Calculated properties

* substrate-free ZrO₂ film 6 cation layers thick, cut parallel to the (001) plane of the non-polar Pbcn crystal, indexed on a 5.0 × 5.6 × 5.2 Å cell, with 1 H2O taken up on each face per 28 Å² cell: LDA on r2SCAN+rVV10 geometries (remark: not checked against measurements; the Pbcn crystal isn't quite a minimum; it may have no barrier to the lower form; only metastable) E_rel w.r.t. monoclinic P21/c bulk and H₂O(g) at 0 K 392.7 meV per cation
* unsupported 2-cation-layer (010) slab cleaved from ferroelectric o-HfO₂ (Pca21), polar axis c, with 2 H2O taken up on each face per 26 Å² cell: r2SCAN on r2SCAN+rVV10 geometries (remark: not checked against measurements) E_rel w.r.t. monoclinic P21/c bulk and H₂O(g) at 0 K -47.2 meV per cation, energy of the parent bulk crystal relative to the bulk monoclinic (P21/c) phase 61.7 meV per cation
* a free-standing (110) film of 8 cation layers cut from polar orthorhombic (Pca21) Hf0.5Zr0.5O2, polar axis c, Hf and Zr in alternate planes, with 3 H2O taken up on each face per 37 Å² cell: LDA on r2SCAN+rVV10 geometries (remark: not checked against measurements) E_rel w.r.t. monoclinic P21/c bulk and H₂O(g) at 0 K -163.6 meV per cation, energy of the parent bulk crystal relative to the bulk monoclinic (P21/c) phase 43.9 meV per cation